We ran r2SCAN+rVV10 on the point defect Nb_Pb in rock salt lead monoselenide and found that its dNN(Nb–Se) at q = +3 is 2.62 angstrom, its Nb dopant offset from the lattice site at q = +3 is 0.01 angstrom, its dNN(Nb–Se) at q = +2 is 2.63 angstrom and its Nb dopant offset from the lattice site at q = +2 is 0.01 angstrom.